Simulation summary

| crystal | space group | method | result |
|---|---|---|---|
| GaPd6W | P4/mmm | DFT (r2SCAN) | Curie temperature 99 K; mean field temperature 147 K; Curie Weiss temperature 147 K; magnon bandwidth 214 meV |
| NiNaP3O9 | R3 | r²SCAN+U | Curie temperature 1.4 K; mean field temperature 2.1 K; Curie Weiss temperature 2.1 K; magnon bandwidth 1.3 meV; spin wave stiffness 2.3 meV Å²; exchange stiffness 0.01 pJ/m |